First-principles data

When cubic AuMgTiZn [F-43m, no. 216] is calculated with PBEsol+SOC, the compression modulus is 114 GPa.
We ran HISS on hexagonal CuPY [P-6m2, no. 187] and found that its compression modulus is 116 GPa.
We ran DFT (PBEsol) on tetragonal Cd3S4Sn [P4/mmm, no. 123] and found that its compression modulus is 76 GPa.
We ran MACE-MPA-0 (machine-learned potential) on LaRhPt [Imma] and found that its compression modulus is 137 GPa.
We ran PET-OMat-S+D3(BJ) (machine-learned potential) on monoclinic BrClIY [C2, no. 5] and found that its compression modulus is 10 GPa.
When rhombohedral As2Ga3In2N3 [R3m, no. 160] is calculated with MACE-MPA-0 (machine-learned potential), the compression modulus is 77 GPa.
When CaYC4 [Cmmm] is calculated with DFT (PBEsol), the compression modulus is 94 GPa.
We ran DFT (PBEsol) on orthorhombic AgAuNi4Pd2Sn4 [Immm, no. 71] and found that its compression modulus is 128 GPa.
When rhombohedral As7BGa6 [R3m, no. 160] is calculated with PET-MAD-S 1.6 (machine-learned potential), the compression modulus is 69 GPa.
When tetragonal AlRu3Ti4 [P4/mmm, no. 123] is calculated with DFT (PBEsol), the compression modulus is 192 GPa.
When orthorhombic Mo4PtRh3 [Fmm2, no. 42] is calculated with SevenNet-l3i5 (machine-learned potential), the compression modulus is 258 GPa.
When monoclinic Ba3GaPd3Si2Zn3 [Cm, no. 8] is calculated with PET-OMAD-S (machine-learned potential), the compression modulus is 54 GPa.